Calculated properties

In-Ga-O in the amorphous phase (In:Ga at. ratio 1:2), O atom (bonded to 2 In and 1 Ga; 2.89 Å from the defect) at an O vacancy holding one H (charge +1; as H on metal; the missing O was bonded to 1 In and 2 Ga; nearest metals Ga at 1.9 Å, In at 2.2 Å, Ga at 2.3 Å, Ga at 3.1 Å and Ga at 3.7 Å)
functional: r2SCAN
remark: such values missed their lab check; a learned potential made the glass
C_Q(¹⁷O): 6.29 MHz
asymmetry parameter of the nuclear quadrupole interaction: 0.21

ordered Ga<sub>0.125</sub>Al<sub>0.875</sub>N [Cm, monoclinic], Al-site Pd (Pd<sub>Al</sub>), alloy with ordered site occupancy, 2a crystallographic site with 4 adjacent nitrogen atoms, 1.90 Å away on average
functional: r2SCAN with HSE06 band edges
remark: less sure for a partly filled d or f shell; an unsure finite-size correction; the host's gap may be too narrow
charge-state transition level (2−/3−) referenced to the VBM: 4.39 eV
charge-state transition level (2−/3−) under the CBM: 0.84 eV

monoclinic zirconia [P2<sub>1</sub>/c, monoclinic], N-Ta pair (N<sub>O</sub>–Ta<sub>Zr</sub>), charge +1, spin 1/2, on the O site with 3 Zr at a mean 2.09 Å, about C1 symmetry, nucleus: Zr with 6 O at 2.03 to 2.26 Å and 1 N at 2.25 Å, 2.25 Å from the atom with the most spin
functional: DD-PBE0 on HSE06 geometries
remark: not checked against measurements; this charge is never the stable one
quadrupole interaction constant eQV_zz/h for zirconium-91: -25.7 MHz

SiH2CH3 adsorbed on Si-terminated tetragonal MoSi2(112) precovered with 5.6 I per nm², 1.24 nm² cell
functional: rev-vdW-DF2
remark: this method missed its lab check on clean surfaces; the layer rearranges into a higher form than its reference, and a lower one may exist; the search may have missed a lower arrangement of the layer
ΔE<sub>f</sub> (vs. CH<sub>4</sub>(g), SiH<sub>4</sub>(g), H<sub>2</sub>(g)): 0.27 eV
E<sub>ads</sub> − E<sub>ads</sub>(clean surface), positive if weaker: 0.90 eV

Re [P63/mmc], La migration by the vacancy mechanism, on Re's site, paired with a vacancy of Re
functional: RPBE on r2SCAN geometries
remark: not checked against measurements; may not be converged with the cell's size
impurity–vacancy binding energy (positive if attractive): 1.90 eV

V_In near the Al<sub>2</sub>O<sub>3</sub>/In<sub>0.5</sub>Ga<sub>0.5</sub>As(110) interface, 7.0 Å into the In<sub>0.5</sub>Ga<sub>0.5</sub>As from interface 2, lower (110) In<sub>0.5</sub>Ga<sub>0.5</sub>As surface against Al<sub>2</sub>O<sub>3</sub>, 4 As nearest neighbours
functional: HSE06
remark: one site in one model; one charge is only metastable; this method missed its lab check
(-2/-3) charge transition level above the VBM of In<sub>0.5</sub>Ga<sub>0.5</sub>As: 0.55 eV
E<sub>C</sub> − E<sub>t</sub> (-2/-3, In<sub>0.5</sub>Ga<sub>0.5</sub>As): -0.03 eV
ε(-2/-3) − E<sub>VBM</sub>, a-Al<sub>2</sub>O<sub>3</sub>: 3.89 eV
separation between the amorphous Al<sub>2</sub>O<sub>3</sub> conduction-band edge and the -2/-3 trap level, E<sub>C</sub> − E<sub>t</sub>: 1.54 eV

aluminum and molybdenum co-doped HfO<sub>2</sub>, monoclinic P21/c polymorph, 12.5% and 6.25% of cation sites respectively, stress-free, Hf<sub>26</sub>Al<sub>4</sub>Mo<sub>2</sub>O<sub>64</sub> SQS supercell, one configuration
functional: LDA
remark: not checked against measurements
average high-frequency dielectric constant ε<sub>∞</sub>: 5.12

h-boron nitride, Si-vacancy pair (Si<sub>B</sub>–v<sub>N</sub>), at the measured lattice, charge +1, spin 1/2, about C2 symmetry, nucleus: Si with 2 N at 1.71 Å, part of the defect, 2.21 Å from the atom with the most spin
functional: HSE06
remark: the isotropic part lacks core polarization
Fermi-contact hyperfine coupling a for silicon-29: 135 MHz
A<sub>dip</sub>(²⁹Si) (A∥ = A<sub>iso</sub> + 2A_dip): -22.6 MHz

amorphous InGaZnO<sub>4</sub> cooled from the melt at 3 K/ps, Ga atom (bonded to 5 O; to 6 O without the defect; 2.33 Å from the defect) at an O vacancy with one H 2.1 Å away (charge -1; as H on metal; the missing O was bonded to 2 In, 1 Ga and 1 Zn; the metals nearest to the vacant site are In at 1.3 Å, In at 2.1 Å, Ga at 2.3 Å, Zn at 2.7 Å and Ga at 3.4 Å)
functional: LAK on r2SCAN geometries
remark: such values missed their lab check; a learned potential made the glass; metals trap two of the electrons, and in HSE06 such forms are almost never as stable as charge +1
C_Q (e²qQ/h) of ⁷¹Ga: -11.2 MHz

Si(110) slab with H atoms on the remaining surface sites, band of the Si-H stretch of SiH bonded to Ge and two Si (one mode per cell) at the reacting site after the step GeH4(g) → GeH3* + H* (at two bonded surface atoms (bare Ge and bare Ge)), in-plane cell area of 1.3 nm²
functional: rev-vdW-DF2
remark: the product may have lower forms
mean bond length ⟨r⟩ of the stretching bonds: 1.508 Å

silicon carbide [F-43m, cubic], N_i at the 90° C-core Shockley partial, Burgers vector 1/6⟨112⟩, line along ⟨110⟩, glide plane (111), core structure: glide set, with the double-period reconstruction, one defect per 12.3 Å of line
functional: HSE06 on r2SCAN geometries
remark: not checked against measurements
stable q (core site, E<sub>F</sub> − E<sub>V</sub> = E<sub>g</sub>/2): 0.00 e
thermodynamically stable defect charge state in bulk, midgap Fermi level: 1 e
core-site defect level (+1/0) above bulk E<sub>v</sub>: 0.95 eV
+3/+1 charge-state transition energy in the bulk crystal, away from the dislocation, referenced to the bulk valence band edge: 0.87 eV
+1/0 charge-state transition energy in the bulk crystal, away from the dislocation, referenced to the bulk valence band edge: 1.12 eV
0/-1 charge-state transition energy in the bulk crystal, away from the dislocation, referenced to the bulk valence band edge: 2.20 eV

argutite (germanium dioxide), Ge-site Tc (Tc<sub>Ge</sub>), most stable geometry for each charge state
functional: r2SCAN
remark: not checked against measurements
charge-state transition level (2+/+) referenced to the VBM: 0.01 eV
pressure coefficient of the (+2/+1) transition level relative to the valence band maximum: -4 meV/GPa
rate of change with pressure of E<sub>C</sub> − E<sub>T</sub> for the (+2/+1) level: 55 meV/GPa

reaction SiHCl3* → SiHCl2* + Cl* on Si-terminated IrSi(011) (axes b < a < c) precovered with 2.5 CH2CHCH2 per nm², in-plane cell area 1.57 nm²
functional: RPBE//rev-vdW-DF2
remark: the barrier may be too high, as the path starts above the reactants' lowest state; the layer rearranges into a higher form than its reference, and a lower one may exist; the saddle is mainly another motion than the bond's breaking; further bonds break past the saddle
reverse E<sub>a</sub> relative to isolated adsorbed products: 1.44 eV
TS energy vs. gas-phase reactant: 1.51 eV

reaction MoH2Cp2* + H* → MoH2(Cp)* + CpH* on Mo(321)
functional: harmonic transition-state theory on optB88-vdW//rev-vdW-DF2
remark: the same calculation in rev-vdW-DF2 missed its lab check on barriers; an adsorbate's ring lies on the surface, and has nearly left its metal; only an estimate, as no saddle converged
log₁₀(k<sub>1</sub>/s⁻¹), forward step, per site with θ = 1 for each adsorbed reactant, T = 200 °C: -5.8
log₁₀(k<sub>1</sub>/s⁻¹), forward step, per site with θ = 1 for each adsorbed reactant, T = 300 °C: -2.6
log₁₀(k<sub>1</sub>/s⁻¹), forward step, per site with θ = 1 for each adsorbed reactant, T = 400 °C: -0.4

Au at the coincidence interface of Mo(110) with N-terminated TiN(111), one solute atom per 0.98 nm², matched at 14:13 surface cells, rotated by 0.8°, TiN strained by 0.2% and -2.7%
functional: RPBE
remark: the same calculation in r2SCAN missed its lab check; an idealized interface, with no sites tried inside the TiN; the fracture surfaces are metastable
Rice-Wang strengthening energy per solute atom (positive = strengthening, negative = embrittling), solute remaining on the TiN surface: 0.61 eV

[Fe(C<sub>2</sub>H<sub>3</sub>O<sub>2</sub>)<sub>3</sub>(H<sub>2</sub>O)<sub>3</sub>]⁰(aq), octahedral, sextet, ligand bound by 3 carboxyl O; ligand, in any protonation state: acetate
functional: B3LYP-D4/C-PCM with 12 explicit outer waters
average distance from iron to the coordinated carboxyl oxygen: 2.024 Å
average Fe–OH₂ bond length: 2.054 Å
number of H-bonds donated to outer-shell waters: 3
number of hydrogen bonds donated to the solute by outer-shell water molecules: 6

the reaction Al(iPr-amd)(C2H5)2* → Al(C2H5)2* + iPr-amd* on Al/Cu-terminated θ-CuAl2(101), iPr-amd: N,N'-diisopropylacetamidinate
functional: RPBE//rev-vdW-DF2
TS energy vs. gas-phase reactant: 1.20 eV

breakdown of CH<sub>3</sub>OH* into CH<sub>3</sub>* and OH* on an Ru(10-15) surface carrying a preadsorbed O layer of 8.9 atoms per nm², in-plane cell area 1.35 nm²
functional: harmonic transition-state theory on r2SCAN+rVV10//rev-vdW-DF2
remark: the same calculation in rev-vdW-DF2 missed its lab check on clean surfaces' barriers; the layer rearranges into a higher form than its reference, and a lower one may exist; the search may have missed a lower arrangement of the layer
common logarithm of the rate constant of the back reaction in s⁻¹ per site, at 300 °C and unit coverages: -4.3

β-Si<sub>3</sub>N<sub>4</sub>(10-10) surface with 4.5 NH<sub>2</sub> and 4.5 NH groups per nm², surface Si atom (bonded to 3 N, and to O of the adsorbate; 1.7 Å below the adsorbate-free surface's top heavy atom) beside reacted O2 (split into O (on Si) and H2NO (with NH2 from the slab, with no bond to the surface)), surface concentration Γ = 0.76 nm⁻²
functional: PBEsol ΔSCF on r2SCAN+rVV10 geometries
remark: its lab check passed, but had no case like this; other products may be lower
BE(Si 2p3/2) relative to E<sub>vac</sub> of the surface prior to adsorption (single-line experimental calibration): 105.16 eV
Si 2p3/2 binding energy shift relative to the substrate peak: -0.29 eV

isolated Co adatom on Cu(111) with 25% W in the top layer
functional: PBEsol
remark: the same calculation in r2SCAN+rVV10 missed its lab check on metal adatoms; functionals disagree on its spin; the added element's arrangement is assumed; one such structure, met by chance
E<sub>ads</sub> (free-atom reference) after it has entered or rearranged the surface: -5.279 eV

amorphous In-Ga-Zn oxide (In:Ga:Zn = 2:1:1), O atom (bonded to 2 In, 1 Ga and 1 Zn; 3.33 Å from the defect) at an O vacancy with one H 3.4 Å away (charge -1; as H on metal; the missing O was bonded to 3 In and 1 Zn; the metals nearest to the vacant site are Ga at 1.6 Å, In at 1.7 Å, In at 2.4 Å, Zn at 3.0 Å and In at 3.6 Å)
functional: LAK on r2SCAN geometries
remark: such values missed their lab check; a learned potential made the glass; metals trap two of the electrons, and in HSE06 such forms are almost never as stable as charge +1
C_Q(¹⁷O): 1.31 MHz

combined attack of HF and H<sub>3</sub>O⁺ on a Si(OH)<sub>3</sub>-OSi(OSiH<sub>3</sub>)<sub>3</sub> cluster representing SiO<sub>2</sub> with Si–O bond rupture in aqueous medium, 1 M pre-complexed etchant, +3 explicit H2O, associative route
functional: ωB97M-V/SMD//B3LYP-D4
remark: this method missed its lab check
Gibbs free energy of the reactant complex relative to the separated reactants at 25 °C: 30.6 kJ mol⁻¹
activation free energy ΔG‡ from the isolated reactants to TS1 at 25 °C (H transfer with formation of the Si-F bond): 62.3 kJ mol⁻¹
Gibbs free energy of the first intermediate (adduct) relative to the separated reactants at 25 °C: 34.3 kJ mol⁻¹
free energy of intermediate 2 (an adduct) with respect to the isolated reactants at 25 °C: 33.4 kJ mol⁻¹
relative Gibbs energy of TS3 (Si-O scission, 25 °C, separated reactants = 0): 36.3 kJ mol⁻¹
free energy of the product complex with respect to the isolated reactants at 25 °C: 30.0 kJ mol⁻¹

cubic Y2O3 [Ia-3], vacancy of O next to a vacancy of Y, charge 0, spin 1/2, on the Y site with 6 O at a mean 2.28 Å, about C1 symmetry, nucleus: Y with 6 O at 2.12 to 2.39 Å, 2.39 Å from the atom with the most spin
functional: r2SCAN on HSE06 geometries
remark: this charge is never the stable one
integrated spin magnetization in the atom's Voronoi volume: -0.008 electrons

elementary step NH<sub>3</sub>* → NH<sub>2</sub>* + H* on NiAl(110) (Al/Ni termination, NH precoverage 6.4 nm⁻²), in-plane cell area 0.94 nm²
functional: harmonic transition-state theory on r2SCAN+rVV10//rev-vdW-DF2
remark: the same calculation in rev-vdW-DF2 missed its lab check on clean surfaces' barriers; the surface itself rearranges
decadic logarithm of the forward rate coefficient in s⁻¹ at 200 °C: 4.9
decadic logarithm of the forward rate coefficient in s⁻¹ at 300 °C: 6.3
decadic logarithm of the forward rate coefficient in s⁻¹ at 400 °C: 7.3

Ga-Zn-O in the amorphous phase (Ga:Zn at. ratio 2:1), O atom (bonded to 3 Ga; 4.00 Å from the defect) at an O vacancy holding one H (charge +1; as H on metal; the missing O was bonded to 3 Ga; nearest metals Ga at 1.8 Å, Ga at 1.9 Å, Ga at 2.8 Å, Ga at 3.5 Å and Ga at 3.7 Å)
functional: r2SCAN
remark: not checked against measurements; a learned potential made the glass; includes a lasting rearrangement of the glass; without the cell's charged background, about 0.2 eV higher per unit of positive charge; with the core hole its sign may differ
ΔE<sub>B</sub>(O 1s, initial state) with respect to the pristine-film O average: 0.46 eV
defect-induced initial-state shift in the O 1s binding energy of the same atom: -0.17 eV

α-cristobalite SiO<sub>2</sub>(101) surface with 4.9 single silanol groups per nm², band of the bend of OH bonded to Si (mixed with the Si-O stretch of OH bonded to Si; motion of the slab's own bonds; one mode per cell) at the reacting site before the step O-H* + Si(nPr)Cl3 → O-Si(nPr)Cl2* + HCl, in-plane cell area of 1.6 nm²
functional: rev-vdW-DF2
remark: not checked against measurements
absolute IR intensity A per cell (E-field perpendicular to the surface): 11 km/mol

gas-phase dissociative electron attachment e⁻ + Cr(CO)5(SMe2) → Cr(CO)5⁻ + Me2S
functional: r2SCAN-D4//ωB97X-D3(BJ)
remark: not checked against measurements
thermodynamic threshold (T = 0 K): -0.93 eV

Se-substituted SnO<sub>2</sub> (P42/mnm, O-site dopant fraction x = 3.12%, N_Se = 1.7×10²¹ cm⁻³), periodic array of neutral dopants, undoped r2SCAN lattice, site symmetry m, no SOC
functional: TASK on r2SCAN geometries
remark: not checked against measurements; another form is close in energy, and other methods may prefer it
energy shift upon doping of the lowest component of the split valence band maximum: -0.140 eV
Bloch spectral weight of the lowest level of the split VBM: 78 %
ΔE on doping of the 2nd-lowest split VBM level: 0.694 eV
VBM spectral weight (second split component from the bottom): 8 %

iridium oxide [P4<sub>2</sub>/mnm, tetragonal], Ta diffusion by exchange with a vacancy, on the Ir sublattice, in a pair with one Ir vacancy
functional: PBEsol on r2SCAN geometries
remark: not checked against measurements
impurity–vacancy binding energy (positive if attractive): 1.10 eV

Si0.5Ge0.5(100)-(2×1), with one Cl on each dimer atom, etch step Cl2(g) → Cl (held as an anion, near the surface but with no covalent bond to it) + Cl (on the site's own Ge and its neighbour Si), with the surface's Ge-Si (the named bond) parted (the first reaction of Cl2 near the Ge-Si dimer bond of (*Si)2(*SiCl)GeCl), near the site: one Si atom starts bonded to Cl at 2.04, Ge at 2.38, Ge at 2.39, Ge at 2.46 Å, 1.22 nm² cell
functional: r2SCAN+rVV10
remark: not checked against measurements; one random arrangement of the alloy
binding energy of the reactant on the surface before reaction (negative if bound): -0.20 eV
ΔE from the separated reactants to the product: -0.28 eV

monoclinic HfO2 [P21/c], N on O's site next to Ti on Hf's site, charge +2, spin 1/2, on the O site with 3 Hf at a mean 2.08 Å, about C1 symmetry, nucleus: O with 1 N at 1.37 Å, 2 Hf at 2.23 to 2.26 Å and 1 Ti at 2.26 Å, 1.37 Å from the atom with the most spin
functional: HSE06
p-orbital spin population in the atom's PAW sphere: 0.082 electrons

niobium trialuminide [I4/mmm, tetragonal], D022 structure, shear on the (010) plane in the [100] direction, remaining stresses relaxed to zero
functional: r2SCAN
shortest interatomic distance d(Nb–Al) at the highest stress for pairs that were neighbours before straining: 2.51 Å
maximum Nb–Al bond length at peak stress (bonds as defined in the unstrained crystal): 3.18 Å
min. Al-Al distance at max. stress (neighbors defined at zero strain): 2.51 Å
maximum Al-Al distance at maximum stress among pairs that are neighbors at zero strain: 3.18 Å